monoclinic Cs$_{3}$Al$_{2}$P$_{3}$ in P2$_{1}$/m, monoclinic / r2SCAN+rVV10 / bulk modulus 28 GPa
tetragonal Rh$_{3}$P$_{2}$ in P$\bar{4}$m2, tetragonal / r²SCAN / bulk modulus 222 GPa